DFT results

[DFT (PBEsol)] FeBi2F8 [C2/m]: Debye temperature Θ_D from the average sound velocity = 272.8 K
[r2SCAN meta-GGA] Nb6Cr5Ni [Immm], with the lattice vectors of Nb6Mo5Ni: Debye temperature Θ_D from the average sound velocity = 304.6 K
[PET-MAD-S 1.6 (machine-learned potential)] SrWF6 [C2/m] (remark: doubtful: it relaxed to a cell whose proportions differ from the given one's by over 8%): Debye temperature Θ_D from the average sound velocity = 281.9 K
[MACE-MPA-0 (machine-learned potential)] MgLuCu2 [Amm2]: Debye temperature Θ_D from the average sound velocity = 239.2 K